Computed values

With r2SCAN meta-GGA, we obtain for monoclinic CaCuGe₃ (P2/m) a ρ of 5.55 g/cc, an E_compound − E_competing phases of 61 meV per atom, an E_coh per atom of 3.84 eV/atom and a density of states at the Fermi energy of 0.27 per eV per atom.
Calculations on cubic HgIn (Pm3̄m) with GGA-PBEsol yield a ρ of 10.71 g/cc and a density of states at the Fermi energy of 0.47 per eV per atom.
Calculations on cubic AlZr₂S₄ (Fd3̄m) with r2SCAN meta-GGA yield a ρ of 3.95 g/cc, an E_compound − E_competing phases of 95 meV per atom, an E_coh per atom of 5.37 eV/atom and a density of states at the Fermi energy of 0.61 per eV per atom.
With r2SCAN meta-GGA, we obtain for orthorhombic Cs₂AgTaTe₄ (Fddd) a ρ of 5.21 g/cc, an E_compound − E_competing phases of -18 meV per atom and an E_coh per atom of 3.49 eV/atom.
With r2SCAN meta-GGA, we obtain for rhombohedral Te₃Se₃ (R3) a ρ of 5.25 g/cc, an E_compound − E_competing phases of 7 meV per atom and an E_coh per atom of 2.40 eV/atom.
With r²SCAN+U, we obtain for orthorhombic CdVO₃ (Cmcm) a ρ of 4.34 g/cc and an E_compound − E_competing phases of 24 meV per atom.
Calculations on LiMg4Ru2H13 (P63/mmc) with r²SCAN+rVV10 yield a ρ of 3.10 g/cc, an E_compound − E_competing phases of 3 meV per atom and an E_coh per atom of 3.05 eV/atom.
Calculations on orthorhombic OsIr₂ZnGa₂Ge₂ (Pnn2) with r2SCAN meta-GGA yield a ρ of 12.72 g/cc and an E_coh per atom of 4.94 eV/atom.
Calculations on trigonal KBa₂CrNbReO₉ (P3m1) with r2SCAN meta-GGA yield a ρ of 6.87 g/cc, an E_compound − E_competing phases of 38 meV per atom, an E_coh per atom of 5.84 eV/atom and a density of states at the Fermi energy of 0.19 per eV per atom.
With r2SCAN meta-GGA, we obtain for cubic Ag₃Sn (Fm3̄m) a ρ of 9.67 g/cc, an E_compound − E_competing phases of 55 meV per atom, an E_coh per atom of 2.91 eV/atom and a density of states at the Fermi energy of 0.22 per eV per atom. In the lab, Ag3Sn (Cu3Ti type (oP8), Pmmn) shows a density of 9.93 g/cm³.
With r²SCAN+rVV10, we obtain for ZnHf4Se8 (Pmma) a ρ of 7.53 g/cc, an E_compound − E_competing phases of 49 meV per atom, an E_coh per atom of 5.24 eV/atom and a density of states at the Fermi energy of 0.41 per eV per atom.
With r²SCAN+rVV10, we obtain for Na2Pt3Sb2O12 (P-1) a ρ of 7.54 g/cc, an E_compound − E_competing phases of 64 meV per atom and an E_coh per atom of 4.40 eV/atom.